First-principles data

- CoAl (Pm-3m), under a constant hydrostatic tension of 2 GPa, in tension along [111], other stresses relaxed, stress and strain counted from the hydrostatic state: DFT (PBEsol) tensile Cauchy stress σ at a strain of 30% 27.7 GPa